Calculated properties

As2Sb2S3Te3 [P2/m] / HSE06+D3(BJ) / calculated bandgap energy 0.00 eV
SrLaFe2O5 [P4/mmm] / HISS / magnetization M 1.00 μB per atom
tetragonal HfMgTi2Bi2 [I4mm, No. 107] / DFT-PBEsol / VRH shear modulus G 26.30 GPa / Hill Young's modulus E_H 70.96 GPa / single-crystal elastic constant C11 110.2 GPa / single-crystal elastic constant C12 65.40 GPa / single-crystal elastic constant C13 52.60 GPa / single-crystal elastic constant C33 146.2 GPa
bismuthinite (bismuth(III) sulfide) / r2SCAN+D3(BJ) / reciprocal of the direction-averaged inverse hole effective mass 1.756 m₀